First-principles data

Compound & Functional & C-H distance in the transition state (breaking bond) [Å] & Magnitude of the transition state's imaginary frequency (rigid slab) [cm-1] & Net Bader charge on the adsorbate in the transition state [e] & Zero-point correction to the forward barrier [eV] \\
\hline
cyclo[C(C(C)(CH$_{3}$))CHCHC(C)CHCH]* → cyclo[C(C(C)(CH$_{3}$))CHCC(C)CHCH]* + H* on Ru(10$\bar{1}$1) & rev-vdW-DF2 & 1.65 & 884 & -1.47 & -0.14 \\